Computed values

r2SCAN+U and HSE06 predicts that CaMnSnO4 (space group Imma) has a static permittivity of 10.